First-principles data

Co3PtCu8Al2 in Pm, No. 6 by r2SCAN (remark: doubtful: it includes the strain energy of another functional's geometry) → mixing enthalpy with respect to R3m Pt2Cu4Al and R3m Co2Cu4Al 3.014 meV atom⁻¹